First-principles data

Ta2Te (space group P4/nmm) by r²SCAN+rVV10 → mean ε2 of the transitions between bands from 800 to 2500 nm 30.0, mean absorption of a small sphere in water from 700 to 1350 nm 4.6 μm² per μm³, mean absorption of a small sphere in water from 400 to 700 nm 11.7 μm² per μm³
monoclinic Ag3BiSe4 (space group C2/m, No. 12) by r²SCAN+rVV10 → mean ε2 of the transitions between bands from 800 to 2500 nm 18.4, mean absorption of a small sphere in water from 700 to 1350 nm 8.6 μm² per μm³, mean absorption of a small sphere in water from 400 to 700 nm 12.8 μm² per μm³
cubic AlTa3N4 (space group Pm-3m, No. 221) by r²SCAN → mean ε2 of the transitions between bands from 800 to 2500 nm 36.3, mean absorption of a small sphere in water from 700 to 1350 nm 0.79 μm² per μm³, mean absorption of a small sphere in water from 400 to 700 nm 16.6 μm² per μm³
hexagonal CaMg2Cu9 (space group P63/mmc, No. 194) by r²SCAN → mean ε2 of the transitions between bands from 800 to 2500 nm 49.2, mean absorption of a small sphere in water from 700 to 1350 nm 1.9 μm² per μm³, mean absorption of a small sphere in water from 400 to 700 nm 23.0 μm² per μm³
tetragonal Ti2NbSn (space group P42/mmc, No. 131) by r²SCAN → mean ε2 of the transitions between bands from 800 to 2500 nm 42.8, mean absorption of a small sphere in water from 700 to 1350 nm 4.99 μm² per μm³, mean absorption of a small sphere in water from 400 to 700 nm 14.2 μm² per μm³
trigonal Ta4MoFe (space group P-3m1, No. 164) by r²SCAN → mean ε2 of the transitions between bands from 800 to 2500 nm 67.5, mean absorption of a small sphere in water from 700 to 1350 nm 3.3 μm² per μm³, mean absorption of a small sphere in water from 400 to 700 nm 12.5 μm² per μm³
trigonal Fe2Zn (space group P-3m1, No. 164) by r²SCAN+rVV10 → mean ε2 of the transitions between bands from 800 to 2500 nm 16.6, mean absorption of a small sphere in water from 700 to 1350 nm 6.7 μm² per μm³, mean absorption of a small sphere in water from 400 to 700 nm 16.2 μm² per μm³
rhombohedral Mn2Pd4AlSn (space group R-3m, No. 166) by r²SCAN → mean ε2 of the transitions between bands from 800 to 2500 nm 26.0, mean absorption of a small sphere in water from 700 to 1350 nm 5.5 μm² per μm³, mean absorption of a small sphere in water from 400 to 700 nm 27.9 μm² per μm³